{"formula": "Pt(111)/Pca2_1-Hf0.5Zr0.5O2(111)/Pt(111) junction in short circuit", "case": "6 cation planes thick, ordered alloy, fcc Pt strained to fit the film, abrupt single-domain model, polarization counted from cubic fluorite, with 1/2 O added and 1/2 H added for each outermost cation at its top interface, polarized toward the top interface, planes counted from the interface that the polarization points away from", "xc": "r2SCAN+rVV10", "remark": "not checked against measurements; an electrode reconstructed", "cation–anion polar displacement along the film normal in cation plane 1 [Å]": 0.14, "cation–anion polar displacement along the film normal in cation plane 2 [Å]": 0.19, "cation–anion polar displacement along the film normal in cation plane 3 [Å]": 0.19, "cation–anion polar displacement along the film normal in cation plane 4 [Å]": 0.19, "cation–anion polar displacement along the film normal in cation plane 5 [Å]": 0.19, "cation–anion polar displacement along the film normal in cation plane 6 [Å]": 0.24}
{"formula": "hexagonal wurtzite Al0.67Sc0.33N(0001) slab between the Ti-terminated (111) surfaces of two TiN electrodes shorted together", "case": "8 cation planes thick, ordered alloy with zigzag chains of the rarer cation, rock-salt TiN strained to fit the film, abrupt single-domain model, with 1 N removed and 1 O added for each outermost cation at its top interface, polarized toward the top interface, planes counted from the interface that the polarization points away from", "xc": "r2SCAN+rVV10", "remark": "not checked against measurements; the electrode is strained by up to 5.6%", "cation–anion polar displacement along the film normal in cation plane 1 [Å]": 0.59, "cation–anion polar displacement along the film normal in cation plane 2 [Å]": 0.48, "cation–anion polar displacement along the film normal in cation plane 3 [Å]": 0.48, "cation–anion polar displacement along the film normal in cation plane 4 [Å]": 0.49, "cation–anion polar displacement along the film normal in cation plane 5 [Å]": 0.49, "cation–anion polar displacement along the film normal in cation plane 6 [Å]": 0.48}
{"formula": "a shorted capacitor of wurtzite Al0.67Sc0.33N (0001) between Al(111) electrodes", "case": "8 cation planes thick, ordered alloy with zigzag chains of the rarer cation, fcc Al strained to fit the film, abrupt single-domain model, polarized from bottom to top, with one N vacancy in the layer of cation plane 7 from the bottom, one per 55 Å², neutral cell, planes counted from the interface that the polarization points away from", "xc": "r2SCAN+rVV10", "remark": "not checked against measurements; an electrode reconstructed", "cation–anion polar displacement along the film normal in cation plane 1 [Å]": 0.46, "cation–anion polar displacement along the film normal in cation plane 2 [Å]": 0.48, "cation–anion polar displacement along the film normal in cation plane 3 [Å]": 0.49, "cation–anion polar displacement along the film normal in cation plane 4 [Å]": 0.48, "cation–anion polar displacement along the film normal in cation plane 5 [Å]": 0.48, "cation–anion polar displacement along the film normal in cation plane 6 [Å]": 0.47}
{"formula": "(111)-oriented polar orthorhombic ZrO2 (space group Pca2_1) between short-circuited (0001)-oriented ruthenium electrodes", "case": "6 cation planes thick, hcp Ru strained to fit the film, abrupt single-domain model, polarization counted from cubic fluorite, with 1/2 N added for each outermost cation at its top interface, polarized away from the top interface, planes counted from the interface that the polarization points away from", "xc": "r2SCAN+rVV10", "remark": "not checked against measurements", "cation–anion polar displacement along the film normal in cation plane 1 [Å]": 0.18, "cation–anion polar displacement along the film normal in cation plane 2 [Å]": 0.17, "cation–anion polar displacement along the film normal in cation plane 3 [Å]": 0.17, "cation–anion polar displacement along the film normal in cation plane 4 [Å]": 0.17, "cation–anion polar displacement along the film normal in cation plane 5 [Å]": 0.17, "cation–anion polar displacement along the film normal in cation plane 6 [Å]": 0.22}
{"formula": "w-Al0.67Sc0.33N(0001) capacitor (Pt(111) electrodes, shorted, V = 0)", "case": "8 cation planes thick, ordered alloy with zigzag chains of the rarer cation, fcc Pt strained to fit the film, abrupt single-domain model, polarized from bottom to top, with one N vacancy in the layer of cation plane 6 from the bottom, one per 55 Å², neutral cell, planes counted from the interface that the polarization points away from", "xc": "r2SCAN+rVV10", "remark": "not checked against measurements", "cation–anion polar displacement along the film normal in cation plane 1 [Å]": 0.41, "cation–anion polar displacement along the film normal in cation plane 2 [Å]": 0.47, "cation–anion polar displacement along the film normal in cation plane 3 [Å]": 0.47, "cation–anion polar displacement along the film normal in cation plane 4 [Å]": 0.47, "cation–anion polar displacement along the film normal in cation plane 5 [Å]": 0.46, "cation–anion polar displacement along the film normal in cation plane 6 [Å]": 0.53}
{"formula": "a shorted capacitor of wurtzite Al0.67Sc0.33N (0001) between Ir(111) electrodes", "case": "8 cation planes thick, ordered alloy with zigzag chains of the rarer cation, fcc Ir strained to fit the film, abrupt single-domain model, polarized from bottom to top, with one N vacancy in the outermost layer at the bottom interface, one per 55 Å², neutral cell, planes counted from the interface that the polarization points away from", "xc": "r2SCAN+rVV10", "remark": "not checked against measurements", "cation–anion polar displacement along the film normal in cation plane 1 [Å]": 0.38, "cation–anion polar displacement along the film normal in cation plane 2 [Å]": 0.51, "cation–anion polar displacement along the film normal in cation plane 3 [Å]": 0.51, "cation–anion polar displacement along the film normal in cation plane 4 [Å]": 0.51, "cation–anion polar displacement along the film normal in cation plane 5 [Å]": 0.51, "cation–anion polar displacement along the film normal in cation plane 6 [Å]": 0.51}
{"formula": "shorted BaTiO3-based FeCAP (P4mm phase, (001) orientation) with Cr(001) electrodes", "case": "16 cation planes thick, ending in TiO2 below and BaO above, bcc Cr strained to fit the film, abrupt single-domain model, polarized away from the top interface, planes counted from the interface that the polarization points away from", "xc": "r2SCAN+rVV10", "remark": "not checked against measurements", "cation–anion polar displacement along the film normal in cation plane 1 [Å]": 0.61, "cation–anion polar displacement along the film normal in cation plane 2 [Å]": 0.27, "cation–anion polar displacement along the film normal in cation plane 3 [Å]": 0.21, "cation–anion polar displacement along the film normal in cation plane 4 [Å]": 0.20, "cation–anion polar displacement along the film normal in cation plane 5 [Å]": 0.16, "cation–anion polar displacement along the film normal in cation plane 6 [Å]": 0.17}
{"formula": "a shorted capacitor of tetragonal (P4mm) PbZr0.5Ti0.5O3 (001) between Pd(001) electrodes", "case": "16 cation planes thick, ending in (Zr,Ti)O2 below and PbO above, ordered alloy, fcc Pd strained to fit the film, single domain, polarized toward the top interface, planes counted from the interface that the polarization points away from", "xc": "r2SCAN+rVV10", "remark": "not checked against measurements", "cation–anion polar displacement along the film normal in cation plane 1 [Å]": 0.35, "cation–anion polar displacement along the film normal in cation plane 2 [Å]": 0.46, "cation–anion polar displacement along the film normal in cation plane 3 [Å]": 0.37, "cation–anion polar displacement along the film normal in cation plane 4 [Å]": 0.50, "cation–anion polar displacement along the film normal in cation plane 5 [Å]": 0.37, "cation–anion polar displacement along the film normal in cation plane 6 [Å]": 0.50}
{"formula": "a shorted capacitor of wurtzite Al0.75Y0.25N (0001) between Zr-ended ZrB2(0001) electrodes", "case": "8 cation planes thick, ordered alloy with zigzag chains of the rarer cation, AlB2-type ZrB2 strained to fit the film, abrupt single-domain model, planes counted from the interface that the polarization points away from", "xc": "r2SCAN+rVV10", "remark": "not checked against measurements; the electrode is strained by up to 5.6%", "cation–anion polar displacement along the film normal in cation plane 1 [Å]": 0.71, "cation–anion polar displacement along the film normal in cation plane 2 [Å]": 0.63, "cation–anion polar displacement along the film normal in cation plane 3 [Å]": 0.61, "cation–anion polar displacement along the film normal in cation plane 4 [Å]": 0.61, "cation–anion polar displacement along the film normal in cation plane 5 [Å]": 0.61, "cation–anion polar displacement along the film normal in cation plane 6 [Å]": 0.63}
{"formula": "a shorted capacitor of wurtzite AlN (0001) between TiC(110) electrodes", "case": "8 cation planes thick, rock-salt TiC strained to fit the film, single domain, planes counted from the interface that the polarization points away from", "xc": "r2SCAN+rVV10", "remark": "not checked against measurements; an electrode reconstructed; an interface reacted", "cation–anion polar displacement along the film normal in cation plane 1 [Å]": 0.77, "cation–anion polar displacement along the film normal in cation plane 2 [Å]": 0.58, "cation–anion polar displacement along the film normal in cation plane 3 [Å]": 0.58, "cation–anion polar displacement along the film normal in cation plane 4 [Å]": 0.58, "cation–anion polar displacement along the film normal in cation plane 5 [Å]": 0.58, "cation–anion polar displacement along the film normal in cation plane 6 [Å]": 0.58}
{"formula": "w-Zn0.67Mg0.33O(0001) capacitor (Mo(110) electrodes, shorted, V = 0)", "case": "8 cation planes thick, ordered alloy with zigzag chains of the rarer cation, bcc Mo strained to fit the film, single domain, planes counted from the interface that the polarization points away from", "xc": "r2SCAN+rVV10", "remark": "not checked against measurements; the electrode is strained by up to 5.3%; an interface reacted", "cation–anion polar displacement along the film normal in cation plane 1 [Å]": 0.83, "cation–anion polar displacement along the film normal in cation plane 2 [Å]": 0.64, "cation–anion polar displacement along the film normal in cation plane 3 [Å]": 0.63, "cation–anion polar displacement along the film normal in cation plane 4 [Å]": 0.62, "cation–anion polar displacement along the film normal in cation plane 5 [Å]": 0.62, "cation–anion polar displacement along the film normal in cation plane 6 [Å]": 0.61}